RbReO4 (I41/a) by SevenNet-0 (machine-learned potential) -> ΔHf -1.93 eV atom⁻¹; vs lab value: formation enthalpy -1102.9 kJ/mol (298 K)